DFT results

Crystal & Symmetry & Theory & V/N [Å^3/atom] \\
\hline
tetragonal YAu2Sn & I4/mmm, no. 139 & r2SCAN & 21.4 \\